LAK on r2SCAN geometries run on non-crystalline In–Ga–Zn oxide with [In]:[Ga]:[Zn] = 1:3:6, O atom (bonded to 1 Ga and 2 Zn at 1.83 to 1.97 Å), defect-free, quenched sample 1 (remark: such values missed their lab check; a learned potential made the glass) finished: quadrupole coupling C_Q of ¹⁷O = 4.75 MHz
r2SCAN meta-GGA run on amorphous In-Zn-O with In:Zn = 5:1, O atom (bonded to 2 In and 1 Zn at 1.93 to 2.09 Å), defect-free, quenched sample 2 (remark: such values missed their lab check; a learned potential made the glass) finished: quadrupole coupling C_Q of ¹⁷O = 4.78 MHz, field-gradient asymmetry η = 0.81
r2SCAN meta-GGA run on amorphous InGaZnO4, O atom (bonded to 2 In and 1 Ga; 3.75 Å from the defect) at an O vacancy holding one H (charge +1; as H on metal; the missing O was bonded to 1 Ga and 2 Zn; nearest metals Ga at 1.7 Å, Zn at 2.2 Å, Zn at 2.3 Å, Ga at 3.2 Å and Ga at 3.4 Å) (remark: such values missed their lab check; a learned potential made the glass) finished: quadrupole coupling C_Q of ¹⁷O = 4.43 MHz, field-gradient asymmetry η = 0.41
LAK on r2SCAN geometries run on non-crystalline In–Ga–Zn oxide with [In]:[Ga]:[Zn] = 1:3:2, O atom (bonded to 1 In and 2 Ga; 2.96 Å from the defect) at an O vacancy holding two H (charge +2; as one H on metal and a hydroxyl; the missing O was bonded to 1 In, 1 Ga and 2 Zn; nearest metals Ga at 1.7 Å, Zn at 2.1 Å, Zn at 2.3 Å, In at 2.8 Å and Ga at 3.5 Å) (remark: such values missed their lab check; a learned potential made the glass) finished: quadrupole coupling C_Q of ¹⁷O = 5.11 MHz
LAK on r2SCAN geometries run on non-crystalline In–Ga–Zn oxide with [In]:[Ga]:[Zn] = 3:1:2, O atom (bonded to 1 In and 2 Zn at 1.90 to 2.16 Å), defect-free, quenched sample 4 (remark: such values missed their lab check; a learned potential made the glass) finished: quadrupole coupling C_Q of ¹⁷O = 2.85 MHz
HSE06 on r2SCAN geometries run on amorphous In-Zn-O with In:Zn = 2:1, O atom (bonded to 3 In and 1 Zn; 3.26 Å from the defect) at an O vacancy (charge +2; the missing O was bonded to 3 In; nearest metals In at 2.2 Å, In at 2.4 Å, In at 2.6 Å, In at 3.2 Å and Zn at 3.3 Å) (remark: such values missed their lab check; a learned potential made the glass; the sign means little, as η is near 1) finished: quadrupole coupling C_Q of ¹⁷O = 1.86 MHz
LAK on r2SCAN geometries run on amorphous In-Zn oxide (In:Zn = 1:1), O atom (bonded to 2 In and 2 Zn at 2.03 to 2.34 Å), defect-free, quenched sample 2 (remark: such values missed their lab check; a learned potential made the glass) finished: quadrupole coupling C_Q of ¹⁷O = 3.97 MHz
HSE06 on r2SCAN geometries run on non-crystalline In–Ga–Zn oxide with [In]:[Ga]:[Zn] = 2:1:2, O atom (bonded to 2 In and 2 Zn; 3.41 Å from the defect) at interstitial H (charge -1; as H on metal; nearest metals Zn at 1.5 Å, Zn at 1.9 Å, Zn at 2.3 Å, In at 2.7 Å and Zn at 3.3 Å) (remark: such values missed their lab check; a learned potential made the glass; usually not the lowest form at this charge; includes a lasting rearrangement of the glass) finished: quadrupole coupling C_Q of ¹⁷O = -1.55 MHz
r2SCAN meta-GGA run on a-Ga₂O₃, O atom (bonded to 4 Ga; to 3 Ga without the defect; 2.70 Å from the defect) at an O vacancy (charge 0; the missing O was bonded to 3 Ga; nearest metals Ga at 1.2 Å, Ga at 1.9 Å, Ga at 2.5 Å, Ga at 3.3 Å and Ga at 3.4 Å) (remark: such values missed their lab check; a learned potential made the glass; includes a lasting rearrangement of the glass) finished: quadrupole coupling C_Q of ¹⁷O = -3.03 MHz, field-gradient asymmetry η = 0.85
r2SCAN with semicore states run on non-crystalline In–Ga–Zn oxide with [In]:[Ga]:[Zn] = 2:1:1, O atom (bonded to 1 In, 1 Ga and 1 Zn at 1.84 to 2.12 Å) (the lower in coupling of 2 such), defect-free, quenched sample 5 (remark: such values missed their lab check; a learned potential made the glass) finished: quadrupole coupling C_Q of ¹⁷O = 4.86 MHz
HSE06 on r2SCAN geometries run on non-crystalline In–Ga–Zn oxide with [In]:[Ga]:[Zn] = 4:2:3, O atom (bonded to 2 In and 1 Ga; 3.00 Å from the defect) at interstitial H (charge +1; as a hydroxyl; nearest metals Zn at 2.5 Å, In at 2.6 Å, In at 2.9 Å, In at 3.1 Å and Ga at 3.2 Å) (remark: such values missed their lab check; a learned potential made the glass) finished: quadrupole coupling C_Q of ¹⁷O = 4.21 MHz
r2SCAN meta-GGA run on amorphous Ga-Zn-O with Ga:Zn = 1:5, O atom (bonded to 1 Ga and 2 Zn at 1.84 to 1.95 Å), defect-free, quenched sample 1 (remark: such values missed their lab check; a learned potential made the glass; the sign means little, as η is near 1) finished: quadrupole coupling C_Q of ¹⁷O = 3.90 MHz, field-gradient asymmetry η = 0.98
HSE06 on r2SCAN geometries run on amorphous In-Zn oxide (In:Zn = 1:2), O atom (bonded to 2 In and 2 Zn; 3.39 Å from the defect) at interstitial H (charge -1; as H on metal; nearest metals In at 1.9 Å, In at 1.9 Å, In at 3.1 Å, Zn at 3.1 Å and Zn at 3.2 Å) (remark: such values missed their lab check; a learned potential made the glass; usually not the lowest form at this charge) finished: quadrupole coupling C_Q of ¹⁷O = 1.95 MHz
LAK on r2SCAN geometries run on a-In₂O₃, O atom (bonded to 4 In; 3.27 Å from the defect) at an O vacancy (charge +2; the missing O was bonded to 3 In; nearest metals In at 2.5 Å, In at 2.7 Å, In at 2.8 Å, In at 2.9 Å and In at 3.6 Å) (remark: such values missed their lab check; a learned potential made the glass) finished: quadrupole coupling C_Q of ¹⁷O = -2.05 MHz
LAK on r2SCAN geometries run on amorphous Ga-Zn-O with Ga:Zn = 5:1, O atom (bonded to 2 Ga; 3.23 Å from the defect) at an O vacancy holding one H (charge +1; as H on metal; the missing O was bonded to 3 Ga; nearest metals Ga at 1.7 Å, Ga at 1.8 Å, Ga at 2.2 Å, Ga at 3.5 Å and Ga at 3.5 Å) (remark: such values missed their lab check; a learned potential made the glass) finished: quadrupole coupling C_Q of ¹⁷O = -4.94 MHz
r2SCAN meta-GGA run on amorphous In-Ga-Zn oxide (In:Ga:Zn = 3:1:1), O atom (bonded to 3 In; 1.73 Å from the defect) at interstitial H (charge -1; as a hydroxyl; nearest metals In at 2.4 Å, In at 2.5 Å, In at 2.9 Å, Ga at 2.9 Å and Ga at 3.3 Å) (remark: such values missed their lab check; a learned potential made the glass; metals trap two of the electrons, and in HSE06 such forms are almost never as stable as charge +1; the sign means little, as η is near 1) finished: quadrupole coupling C_Q of ¹⁷O = 1.43 MHz, field-gradient asymmetry η = 0.99